DFT results

Task: estimate the DFT-r2SCAN result for hexagonal Ni7 V1 (P-6m2).
Answer: lowest zone-center optical phonon frequency (negative if imaginary) 90.94 cm⁻¹

Q: What does PET-MAD-S 1.6 (machine-learned potential) give for rhombohedral Au1 Lu1 Te2 (R-3m)?
A: The lowest zone-center optical phonon frequency (negative if imaginary) is 17.78 cm⁻¹.

Task: estimate the PET-OMat-S (machine-learned potential) result for monoclinic Cr3 O8 Sn1 (P2).
Answer: lowest zone-center optical phonon frequency (negative if imaginary) 159.4 cm⁻¹

Q: What does PET-OMat-S (machine-learned potential) give for monoclinic Cs1 O8 S2 V1 (C2/m)?
A: The lowest zone-center optical phonon frequency (negative if imaginary) is 50.68 cm⁻¹.

Task: estimate the DFT-PBEsol result for HfTiAsP (P63mc).
Answer: lowest zone-center optical phonon frequency (negative if imaginary) 88.98 cm⁻¹

Task: estimate the MACE-MPA-0 (machine-learned potential) result for Nb6CoRh (P-4m2).
Answer: lowest zone-center optical phonon frequency (negative if imaginary) 72.07 cm⁻¹

Task: estimate the PET-OMat-S (machine-learned potential) result for an isolated sheet of WS2 (tungsten(IV) sulfide) (biaxially strained in plane by -1%).
Answer: lowest zone-center optical phonon frequency (negative if imaginary) 288.8 cm⁻¹

Q: What does PET-OMAD-S (machine-learned potential) give for tetragonal As1 Cu1 N2 (I-42d)?
A: The lowest zone-center optical phonon frequency (negative if imaginary) is 90.23 cm⁻¹.